First-principles data

crystal, symmetry, method, remark, result
RbNaO, R-3m, PET-OMat-S (machine-learned potential), -, G_VRH 8.03 GPa; polycrystalline Young's modulus (Hill) 20.58 GPa; second-order elastic constant C11 38.51 GPa; second-order elastic constant C12 9.93 GPa; second-order elastic constant C13 8.90 GPa; second-order elastic constant C33 18.28 GPa
BaCaCu, P4/nmm, PET-OMAD-S (machine-learned potential), -, G_VRH 9.93 GPa; polycrystalline Young's modulus (Hill) 25.68 GPa; second-order elastic constant C11 44.55 GPa; second-order elastic constant C12 9.46 GPa; second-order elastic constant C13 12.15 GPa; second-order elastic constant C33 31.25 GPa
ordered SrMgSi0.5Ge0.5, Pmc2_1, PBEsol, -, G_VRH 34.63 GPa; polycrystalline Young's modulus (Hill) 82.80 GPa; max. Γ phonon freq. (computed cell) 266.3 cm⁻¹; ΔH_mix relative to SrMgSi (Pnma) and SrMgGe (Pnma) 0.094 meV per atom; Hill-averaged Poisson ratio 0.196; longitudinal wave speed c_L in a polycrystal 5.034 km s⁻¹
MgSn3S2Se2, R3m, MACE-MPA-0 (machine-learned potential), -, G_VRH 19.62 GPa; polycrystalline Young's modulus (Hill) 51.90 GPa; second-order elastic constant C11 72.13 GPa; second-order elastic constant C12 33.36 GPa; second-order elastic constant C13 38.71 GPa; second-order elastic constant C33 73.43 GPa
NbVF6, I4/mmm, r2SCAN, -, G_VRH 28.93 GPa; polycrystalline Young's modulus (Hill) 78.28 GPa; maximum atom-resolved spin moment 2.251 μ_B; Hill-averaged Poisson ratio 0.353
BeZnPb2N4, I-4, PET-MAD-S 1.6+D3(BJ) (machine-learned potential), -, G_VRH 67.42 GPa; polycrystalline Young's modulus (Hill) 173.9 GPa; second-order elastic constant C11 187.9 GPa; second-order elastic constant C12 114.3 GPa; second-order elastic constant C13 109.6 GPa; second-order elastic constant C33 195.0 GPa
PtAgCu, P3m1, SevenNet-l3i5 (machine-learned potential), -, G_VRH 45.71 GPa; polycrystalline Young's modulus (Hill) 126.0 GPa; second-order elastic constant C11 282.2 GPa; second-order elastic constant C12 157.1 GPa; second-order elastic constant C13 109.9 GPa; second-order elastic constant C33 245.8 GPa
OsRuSb4, P2/m, PBEsol, -, G_VRH 89.46 GPa; polycrystalline Young's modulus (Hill) 220.6 GPa; Hill-averaged Poisson ratio 0.233; longitudinal wave speed c_L in a polycrystal 5.021 km s⁻¹; S-wave velocity of the polycrystalline material 2.963 km s⁻¹; Debye temperature Θ_D from the average sound velocity 353.5 K
Li3SbSe2S2, Fmm2, PBEsol, -, G_VRH 10.65 GPa; polycrystalline Young's modulus (Hill) 28.40 GPa; max. Γ phonon freq. (computed cell) 408.0 cm⁻¹; ΔH_mix relative to Li3SbS4 (I-42m) and Li3SbSe4 (I-42m) 2.058 meV per atom; Hill-averaged Poisson ratio 0.334; longitudinal wave speed c_L in a polycrystal 3.595 km s⁻¹
ordered HgSe0.4Te0.6, R3m, PBEsol, -, G_VRH 13.78 GPa; polycrystalline Young's modulus (Hill) 37.50 GPa; second-order elastic constant C11 67.85 GPa; second-order elastic constant C12 35.39 GPa; second-order elastic constant C13 30.91 GPa; second-order elastic constant C33 72.83 GPa
LiSrCuF6, P312, SevenNet-0 (machine-learned potential), -, G_VRH 20.14 GPa; polycrystalline Young's modulus (Hill) 53.73 GPa; second-order elastic constant C11 74.85 GPa; second-order elastic constant C12 38.86 GPa; second-order elastic constant C13 43.49 GPa; second-order elastic constant C33 86.52 GPa
Pt4Cu, I4/m, MACE-MPA-0 (machine-learned potential), -, G_VRH 63.51 GPa; polycrystalline Young's modulus (Hill) 174.3 GPa; second-order elastic constant C11 297.9 GPa; second-order elastic constant C12 186.4 GPa; second-order elastic constant C13 199.2 GPa; second-order elastic constant C33 279.3 GPa
CaZnGa3, I-4m2, PET-OMat-S (machine-learned potential), -, G_VRH 26.50 GPa; polycrystalline Young's modulus (Hill) 67.69 GPa; second-order elastic constant C11 78.31 GPa; second-order elastic constant C12 31.67 GPa; second-order elastic constant C13 34.67 GPa; second-order elastic constant C33 101.4 GPa
SrIn2SnO6, R3, SevenNet-l3i5 (machine-learned potential), -, G_VRH 49.08 GPa; polycrystalline Young's modulus (Hill) 130.4 GPa; second-order elastic constant C11 216.0 GPa; second-order elastic constant C12 114.7 GPa; second-order elastic constant C13 79.98 GPa; second-order elastic constant C33 174.6 GPa
KYF4, P4/mmm, PET-MAD-S 1.6 (machine-learned potential), -, G_VRH 37.12 GPa; polycrystalline Young's modulus (Hill) 94.78 GPa; second-order elastic constant C11 143.2 GPa; second-order elastic constant C12 58.53 GPa; second-order elastic constant C13 32.99 GPa; second-order elastic constant C33 112.0 GPa
Zr2PtS4Se2, P3m1, rVV10, -, G_VRH 25.41 GPa; polycrystalline Young's modulus (Hill) 63.22 GPa; second-order elastic constant C11 133.0 GPa; second-order elastic constant C12 32.57 GPa; second-order elastic constant C13 15.50 GPa
GaB3P3Sb, Cm, PET-OMat-S (machine-learned potential), -, G_VRH 81.90 GPa; polycrystalline Young's modulus (Hill) 198.3 GPa; Hill-averaged Poisson ratio 0.211; empirically predicted hardness H_V 12.37 GPa; longitudinal wave speed c_L in a polycrystal 7.233 km s⁻¹; S-wave velocity of the polycrystalline material 4.379 km s⁻¹
CoAlF6, R-3, PET-OMat-S (machine-learned potential), -, G_VRH 39.28 GPa; polycrystalline Young's modulus (Hill) 85.35 GPa; second-order elastic constant C11 80.94 GPa; second-order elastic constant C12 -18.11 GPa; second-order elastic constant C13 26.80 GPa; second-order elastic constant C33 105.5 GPa
Sc2TiN2, R-3m, PET-MAD-S 1.6 (machine-learned potential), -, G_VRH 67.85 GPa; polycrystalline Young's modulus (Hill) 173.3 GPa; second-order elastic constant C11 296.4 GPa; second-order elastic constant C12 67.20 GPa; second-order elastic constant C13 46.88 GPa; second-order elastic constant C33 256.1 GPa
TaNb2W2Mo, Cmmm, PET-OMAD-S (machine-learned potential), -, G_VRH 64.12 GPa; polycrystalline Young's modulus (Hill) 175.1 GPa; Hill-averaged Poisson ratio 0.365; longitudinal wave speed c_L in a polycrystal 4.651 km s⁻¹; S-wave velocity of the polycrystalline material 2.142 km s⁻¹; Debye temperature Θ_D from the average sound velocity 282.6 K
Cs2Na3AgF6, C2, SevenNet-l3i5 (machine-learned potential), -, G_VRH 13.65 GPa; polycrystalline Young's modulus (Hill) 35.75 GPa; Hill-averaged Poisson ratio 0.310; longitudinal wave speed c_L in a polycrystal 3.478 km s⁻¹; S-wave velocity of the polycrystalline material 1.826 km s⁻¹; Debye temperature Θ_D from the average sound velocity 228.6 K
RbCs2OCl, P4/mbm, PBEsol, -, G_VRH 6.36 GPa; polycrystalline Young's modulus (Hill) 17.09 GPa; second-order elastic constant C11 21.08 GPa; second-order elastic constant C12 15.08 GPa; second-order elastic constant C13 13.89 GPa; second-order elastic constant C33 39.96 GPa
AgCu7, P4/mmm, EAM (force field), -, G_VRH 30.65 GPa; polycrystalline Young's modulus (Hill) 84.40 GPa; second-order elastic constant C11 150.3 GPa; second-order elastic constant C12 67.69 GPa; second-order elastic constant C13 116.7 GPa; second-order elastic constant C33 179.7 GPa
Sn2MoS2Se4, P-3m1, rVV10, -, G_VRH 17.90 GPa; polycrystalline Young's modulus (Hill) 46.37 GPa; second-order elastic constant C11 103.1 GPa; second-order elastic constant C12 32.82 GPa; second-order elastic constant C13 19.10 GPa; second-order elastic constant C33 37.80 GPa
SrNiCuZn, R3m, MACE-MPA-0 (machine-learned potential), -, G_VRH 25.25 GPa; polycrystalline Young's modulus (Hill) 64.22 GPa; second-order elastic constant C11 120.5 GPa; second-order elastic constant C12 46.44 GPa; second-order elastic constant C13 11.13 GPa; second-order elastic constant C33 70.80 GPa
BaCaZn, I4mm, PET-OMAD-S (machine-learned potential), -, G_VRH 13.26 GPa; polycrystalline Young's modulus (Hill) 32.27 GPa; second-order elastic constant C11 39.14 GPa; second-order elastic constant C12 9.43 GPa; second-order elastic constant C13 11.34 GPa; second-order elastic constant C33 29.53 GPa
Ti3Si3Mo2Ru4, I4/mmm, SevenNet-0 (machine-learned potential), -, G_VRH 51.44 GPa; polycrystalline Young's modulus (Hill) 143.4 GPa; max. Γ phonon freq. (computed cell) 316.0 cm⁻¹; ΔH_mix relative to Ti3MoRu2 (P4/mmm) and Si3MoRu2 (P4/mmm) -126.6 meV per atom; Hill-averaged Poisson ratio 0.394; longitudinal wave speed c_L in a polycrystal 6.002 km s⁻¹
CrB-type HfPt, -, PET-OMAD-S (machine-learned potential), -, G_VRH 62.37 GPa; polycrystalline Young's modulus (Hill) 167.8 GPa; Hill-averaged Poisson ratio 0.346; longitudinal wave speed c_L in a polycrystal 3.946 km s⁻¹; S-wave velocity of the polycrystalline material 1.917 km s⁻¹; Debye temperature Θ_D from the average sound velocity 243.5 K
Rb2LiInBr2Cl4, P-1, MACE-MPA-0 (machine-learned potential), -, G_VRH 4.77 GPa; polycrystalline Young's modulus (Hill) 12.23 GPa; Hill-averaged Poisson ratio 0.281; longitudinal wave speed c_L in a polycrystal 2.229 km s⁻¹; S-wave velocity of the polycrystalline material 1.231 km s⁻¹; Debye temperature Θ_D from the average sound velocity 129.5 K
TaAu, Pmmn, MACE-MPA-0 (machine-learned potential), doubtful: it relaxed to a cell whose proportions differ from the given one's by over 8%, G_VRH 38.85 GPa; polycrystalline Young's modulus (Hill) 109.6 GPa; Hill-averaged Poisson ratio 0.410; longitudinal wave speed c_L in a polycrystal 3.781 km s⁻¹; S-wave velocity of the polycrystalline material 1.478 km s⁻¹; Debye temperature Θ_D from the average sound velocity 191.6 K
In5Ga2P3As4, R3m, PET-MAD-S 1.6 (machine-learned potential), -, G_VRH 30.29 GPa; polycrystalline Young's modulus (Hill) 77.96 GPa; second-order elastic constant C11 103.6 GPa; second-order elastic constant C12 40.79 GPa; second-order elastic constant C13 33.92 GPa; second-order elastic constant C33 125.0 GPa
InGa6P4Sb3, Cm, MACE-MPA-0 (machine-learned potential), -, G_VRH 29.52 GPa; polycrystalline Young's modulus (Hill) 75.53 GPa; Hill-averaged Poisson ratio 0.279; empirically predicted hardness H_V 4.458 GPa; longitudinal wave speed c_L in a polycrystal 4.471 km s⁻¹; S-wave velocity of the polycrystalline material 2.475 km s⁻¹